Computed values

crystal, space group, method, remark, energy relative to the composition-weighted average of AuAg9In2 and AuAg9Bi2 in their Cmmm forms [meV per atom]
AuAg9InBi, Amm2, r²SCAN, doubtful: the cell and its end members may not have kept one structure, 3.218